With PBE+D3(BJ), we obtain for AuHg3SO [Pmm2, #25] a mean S–neighbor distance (2 nearest neighbors) of 2.355 angstrom.